RPBE on r2SCAN geometries run on NbSi₂ [P6₂22], palladium impurity atoms dissolved, rich limits set by the pure elements or spontaneous vacancies, ignoring other compounds (remark: the same calculation in r2SCAN missed its lab check; this route is in doubt) finished: Nb-rich equilibrium activation enthalpy of diffusion via V_Nb, with its most stable site as the zero of energy = 9.52 eV, Q (V_Nb mechanism, equilibrium, Si-rich, from the most stable site) = 6.32 eV